Simulation summary

Crystal & Symmetry & System & Theory & Remark & Surface energy σ [J m-2] \\
\hline
cristobalite-like GeSe2 & I-42d, tetragonal & (112) surface & r²SCAN+rVV10 & - & 0.5 \\
BiCdO2Cl & C2/m, monoclinic & (001) surface & r²SCAN+rVV10 & - & 0.1 \\
IrB2 & I4/mmm, tetragonal & (114) surface & r²SCAN+rVV10 & - & 1.3 \\
elpasolite Cs2NaBiCl6 & - & (110) surface, alternate slab termination & vdW-DF3-opt2 & may be polar & 0.7 \\
SmPt3Si & P4mm, tetragonal & (111) surface & r²SCAN & - & 1.3 \\
Rb2Cd2O3 & C2/m, monoclinic & (001) surface & r²SCAN+rVV10 & - & 0.5 \\
SrCuSi & P63/mmc, hexagonal & (10-12) surface & r²SCAN+rVV10 & - & 1.0 \\
Pa3In & I4/mmm, tetragonal & (001) surface & r²SCAN+rVV10 & - & 1.8 \\
AcPt2Si2 & I4/mmm & (102) surface & r²SCAN & - & 1.3 \\
LuGe & Cmcm, orthorhombic & (010) surface & PBE & - & 1.0 \\
Er2Pt & Fm-3m & (311) surface & r²SCAN & - & 1.2 \\
NaHf4SiSb2 & I4/mcm, tetragonal & (110) surface & r²SCAN & - & 0.6 \\
SrRu3C & Pm-3m, cubic & (111) surface & r²SCAN & - & 1.2 \\
AcIn & Pm-3m, cubic & (211) surface & r²SCAN+rVV10 & - & 0.9 \\
InCl3 & C2/m & (001) surface & r²SCAN+rVV10 & - & 0.1 \\
BaSrCaPt3 & Cmcm, orthorhombic & (010) surface & r²SCAN+rVV10 & - & 0.7 \\
AcNiGe2 & I41/amd, tetragonal & (112) surface, non-spin-polarized & r²SCAN & - & 1.1 \\
PbCdBr3 & R-3, rhombohedral & (01-12) surface & r²SCAN+rVV10 & - & 0.1 \\
Sr2PdO3 & Immm, orthorhombic & (001) surface & r²SCAN & - & 0.7 \\
MoH2 & P63mc, hexagonal & (11-20) surface & r²SCAN+rVV10 & - & 1.7 \\
LaAl3Ge & P4/mmm, tetragonal & (102) surface & PBE & - & 0.8 \\
Li2IrZn & F-43m, cubic & (331) surface & r²SCAN & - & 1.1 \\
CsCl-type MgRh & Pm-3m & (110) surface & r²SCAN & - & 1.7 \\
ThP2 & P4/nmm, tetragonal & (001) surface & r²SCAN+rVV10 & perhaps lowered by a distortion & 1.0 \\